- α-quartz GeO2 (P3121), Hf on Ge's site next to a vacancy of Ge, in its lowest form at each charge: DD-r2SCAN (remark: the supercell may bias an open shell's anisotropy; depends on the cell's size; not checked against measurements) strain derivative of the defect formation energy, dE_f/dε, for biaxial tension in the (001) plane, q = -1, EF at the VBM -44 meV/%, strain derivative of the defect formation energy for uniaxial stress along [100] (tensile strain positive), charge state -1, EF at the VBM, minimum over defect orientations -113 meV/%, maximum strain derivative of the defect formation energy over orientations, uniaxial tension along [100], charge state -1, Fermi level at the VBM 87 meV/%
- clean TiN(100) surface, ordered monolayer of the phosphonic acid C6H6F9O3P (R-PO(OH)2 → RPO3H* + ½ H2, R = 1H,1H,2H,2H-perfluorohexyl), 3.74 molecules per square nanometre, with 2 in the computational cell: rev-vdW-DF2 gauche defect count of the molecular tails 0 per cell, average number of bonds formed with the substrate 2 per molecule, bond length ⟨r(O_mol–Ti_surf)⟩ 2.09 Å
- tetragonal Nb₄N₃ (No. 139), Sn diffusing interstitially: PBEsol on r2SCAN geometries (remark: not checked against measurements) in-plane migration barrier, (001) plane 3.04 eV, upper limit on the migration energy for diffusion in all three dimensions 4.01 eV, transition-state solution energy of Sn, highest saddle, vs. elemental bulk Sn 10.29 eV
- alpha-aluminium oxide, C_Al–Ca_Al pair, charge 0, atom: O with 1 C at 1.25 Å, 1 Al at 2.13 Å and 1 Ca at 2.14 Å, 1.3 Å from the defect: r2SCAN meta-GGA ground-state Bader charge of O -1.34 e, shift in the QTAIM atomic charge of O from its value in the defect-free crystal 0.33 e
- rearranged form of amorphous SiO2 with F, one impact of a neutral 5 eV O atom, incident along the normal, on a line that passes 0.56 Å from F 1.4 Å below the top and 0.92 Å from Si 2.3 Å below the top, slab at 0 K, at the moment of the greatest force on the projectile: r2SCAN molecular dynamics (remark: the total energy wasn't well conserved; one trajectory, not a mean; a learned potential made the glass) E_kin of the projectile 0.21 eV
- P substituting for Ta in amorphous Cu₅₀Ta₅₀, mean of the per-site values: PBEsol on r2SCAN geometries (remark: not checked against measurements; a learned potential made the glass; only 1 site gave a value; sites were chosen for an easy hop of the host's atom) vacancy-mediated migration barrier into an adjacent Ta vacancy 1.06 eV
- gas-phase protolysis Ti(NH2)CpCl2 + NH3 → Ti(NH2)2CpCl + HCl: ωB97M-V//ωB97X-D3(BJ) (remark: this method missed its lab check on activation energies) enthalpy of the singlet transition state for step 1 of 2 relative to the separated reactants at 298 K 51.2 kJ/mol
- monoclinic zirconium oxide, Si_Zr–Sr_Zr pair, charge -1, spin 1/2, about C1 symmetry, nucleus: O with 1 Si at 1.69 Å, 1 Zr at 2.18 Å and 1 Sr at 2.56 Å, 2.11 Å from the atom with the most spin: r2SCAN on HSE06 geometries (remark: this charge is never the stable one; in a test radical the isotropic part was over 25% off the all-electron value) ¹⁷O Fermi contact term -95.0 MHz, anisotropic part b of the ¹⁷O hyperfine interaction (A∥ = a_iso + 2b) -51.1 MHz
- ligand redistribution SiH₃I(g) + AlH₃(g) → SiH₄(g) + AlH₂I(g): PW6B95-D3(BJ)//ωB97X-D3(BJ) (remark: not checked against measurements) enthalpy of the singlet transition state relative to the separated reactants at 298 K -5.0 kJ/mol
- LaF₃(0001) slab, ligand transfer F* + SiFCl3 → Cl* + SiF2Cl2, which hands Cl to a top La atom (originally bonded to 9 F), surface unit cell of 1.33 nm²: rev-vdW-DF2//r2SCAN+rVV10 (remark: not checked against measurements; other bonds change too) ΔEr from the lowest-energy bound state found to the separated products 0.47 eV
- hexagonal lanthanum(III) oxide (No. 164), C_O, μ_tot(q = 0) = 2 μB, μ_tot(q = -1) = 1 μB: HISS (remark: the host also self-traps holes; such values missed their lab check) vertical photoluminescence energy for hole capture at charge -1 2.92 eV, vertical optical ionization energy, hole to the valence band, initial charge state 0 4.48 eV
- amorphous mixed oxide of indium, gallium and zinc in the atomic proportions 1:1:2, O atom (bonded to 1 Ga and 2 Zn; 3.16 Å from the defect) at an O vacancy (charge +2; the missing O was bonded to 1 In, 1 Ga and 1 Zn; nearest metals In at 2.2 Å, Ga at 2.3 Å, Zn at 2.4 Å, Zn at 3.2 Å and Zn at 3.3 Å): LAK on r2SCAN geometries (remark: such values missed their lab check; a learned potential made the glass) electric quadrupole coupling constant C_Q of the O-17 nucleus 5.40 MHz